Calculated properties

| Crystal | Space group | Case | Method | Remark | Result |
|---|---|---|---|---|---|
| (010) orthorhombic In2 P1 Pd3 surface | Cmcm | - | r²SCAN | on (010), O next to In, H to P | energy barrier for H2O dissociation from the molecularly adsorbed state (r²SCAN) 0.72 eV; H2O dissociation barrier starting from the gas-phase molecule at the r2SCAN level 0.18 eV; final-state energy for H2O dissociation onto adjacent sites (r2SCAN) -0.46 eV; DFT-r2SCAN transition-state energy for bond cleavage in H2O 0.18 eV |
| (331) cubic B1 La1 Li1 Pd6 surface | F-43m | - | PBEsol | - | specific surface energy 1.6 J m-2 |
| GdPd6Sn | Fm-3m | (100) surface | r²SCAN | - | specific surface energy 1.6 J m-2 |
| trigonal N10 Pb6 Zr15 | P-3m1 | - | r²SCAN | - | formation energy -1.3 eV per atom |
| rhombohedral Ga2 Ge1 Mg1 O6 | R3 | - | PBE0 | - | calculated lowest direct bandgap 5.76 eV; calculated SOC-corrected band gap 5.59 eV; mass per unit volume 5.76 g cm⁻³ |
| CrRe3C2 | P-6m2 | no spin | r²SCAN | - | formation energy 0.0 eV per atom |
| rhombohedral Li5 N3 Zn2 | R-3m | - | r2SCANh | - | calculated lowest direct bandgap 1.87 eV; mass per unit volume 3.49 g cm⁻³; formation energy with respect to competing phases 19 meV/atom |
| trigonal Nb1 S1 Se1 | P321 | - | r2SCAN+rVV10 | the magnetic order is undecided | maximum magnetic moment on an individual atom 0.46 μ_B; magnetization 0.15 T; absolute spin polarisation at the Fermi level 71 %; ferromagnetic stabilization energy relative to the lowest competing magnetic order 1 meV per magnetic atom |
| (001) monoclinic Mo1 O18 Te5 surface | P21 | - | r2SCAN+rVV10 | - | IE (semilocal DFT) 9.68 eV; electron affinity at the semilocal level 7.58 eV |
| triclinic Li4 Mo1 O5 | P-1 | - | r²SCAN | - | net magnetic moment μ 0.0 Bohr magnetons per atom |
| (100) cubic Hf1 Mg1 Pt1 Zn1 surface | F-43m | - | r²SCAN | - | specific surface energy 1.2 J m-2 |
| PbSb3(N3)12 | P1 | - | r2SCAN+rVV10 | - | average volume per atom 14 A^3/atom |
| cubic Al12 Sb6 Se10 Sr1 | I-43m | - | r2SCAN+rVV10 | - | mass per unit volume 3.91 g cm⁻³; formation energy with respect to competing phases 47 meV/atom; E_coh per atom 3.88 eV per atom |
| rhombohedral Ba8 Cr7 F48 Th1 | R-3 | - | HSE06 | - | mass per unit volume 4.63 g cm⁻³; formation energy with respect to competing phases 23 meV/atom |
| hexagonal Al4 Cs1 Te2 Y3 | P-6m2 | - | r²SCAN | - | compression modulus 48 GPa |
| monoclinic Ag1 Au1 O2 | P21/c | - | r²SCAN | - | average volume per atom 14 A^3/atom |
| (010) orthorhombic Al2 Ba7 Bi1 surface | Cmc21 | - | RPBE | - | RPBE adsorption energy of N -1.40 eV |
| Mg3Cu2 | P4132 | (211) surface | LDA | - | work function 3.8 eV |
| Zn2P2S6 | C2/m | - | r2SCAN+rVV10 | - | interlayer sliding barrier 1.16 meV Å⁻² |
| monoclinic Hf9 N16 Si8 | C2/m | no spin | r²SCAN | - | mass per unit volume 8.29 g cm⁻³; E_coh per atom 6.57 eV per atom; total DOS at the Fermi energy 0.172 per eV per atom |
| orthorhombic Co8 Ge1 | Pmmn | - | r²SCAN | - | average volume per atom 11 A^3/atom |
| rhombohedral Pd1 Sn4 Te4 | R3m | - | r2SCAN+rVV10 | - | formation energy -0.1 eV per atom |
| monoclinic O16 Sn3 V4 | C2/m | gap: HSE06, wavelength: 589, thickness: 500 | r2SCAN with independent particles and HSE06's gap, where absorption reaches 1 per μm | by direct transitions alone, 0.20 eV above the indirect gap | photon energy at α = 1 × 10⁴ cm⁻¹ 4.56 eV |
| hexagonal Al2 Hf1 S4 | P63/mmc | - | r2SCAN+D4 | - | shear modulus 22 GPa; tensile modulus 56 GPa |